Calculated properties

At the r²SCAN+rVV10 level, tetragonal BiCoO3 in P4mm shows an atomic volume of 12.8 Å³ per atom.

At the DFT (r2SCAN) level, BaInSn in P-6m2 shows a ρ of 5.81 g/cm^3, an energy above the lowest-energy combination of other phases of 11 meV/atom, a cohesive energy of 3.26 eV atom⁻¹ and a D(E$_{F}$) of 0.38 per eV per atom.

According to hybrid DFT (HSE06), AgF3 in R-3c has a calculated band gap of 2.18 eV.

According to r²SCAN+rVV10, orthorhombic K$_{2}$PtSb$_{2}$ (potassium platinum antimonide) in Cmcm has a ρ of 5.39 g/cm^3, an energy above the lowest-energy combination of other phases of 8 meV/atom and a cohesive energy of 3.26 eV atom⁻¹.